Simulation summary

Calculations on the band of the bend of OH bonded to Si (mixed with the rock of CH3 bonded to N; antisymmetric N-C stretch of CH3 bonded to N; the higher in wavenumber of 2 such; one mode per cell) at the reacting site after the step O-SiMe3* + ZrCp(NMe2)3 → O-Zr(C5H5)(NMe2)2* + SiMe3(NMe2) (earlier: SiMe3(NMe2) binds at O-H and loses NMe2 as HNMe2) on hydroxylated α-cristobalite SiO2(101) (single silanols, 4.9 OH/nm²) (in-plane cell area of 1.6 nm²) with rev-vdW-DF2 (remark: not checked against measurements; the product may have lower forms) yield an IR intensity per cell with the field normal to the surface of 72 km/mol.
With r2SCAN+rVV10, we obtain for the band of the Sn-H stretch of SnH bonded to three Si (one mode per cell) at the reacting site after the step AsH3(g) → AsH2* + H* (at the two atoms of one dimer (bare Si and bare Sn)) on clean, 2×1-reconstructed (001) face of silicon (in-plane cell area of 2.4 nm²) (remark: not checked against measurements; the product may have lower forms) an IR intensity per cell with the field normal to the surface of 33 km/mol.